DFT results

formula & space group & case & functional & elastic strain energy [meV per atom] & uniaxial stress (tension positive) [GPa] \\
\hline
LaAlS$_{3}$ & R$\bar{3}$c & -3% uniaxial strain along [1-100] & DFT-PBEsol & 3.883 & -2.218 \\